First-principles data

SrThO3 (R3c), compare: mixture by BEEF-vdW against the same mixture → energy in BEEF-vdW above the mixture of its competing phases 48 meV per atom
BaPa2O6 (P4/mmm), compare: mixture by BEEF-vdW against the same mixture → energy in BEEF-vdW above the mixture of its competing phases -1 meV per atom
half-Heusler YNiSb, compare: mixture by BEEF-vdW against the same mixture → energy in BEEF-vdW above the mixture of its competing phases -120 meV per atom
Zr₅S₉Cl₂ (C2/m), compare: mixture by BEEF-vdW against the same mixture → energy in BEEF-vdW above the mixture of its competing phases 37 meV per atom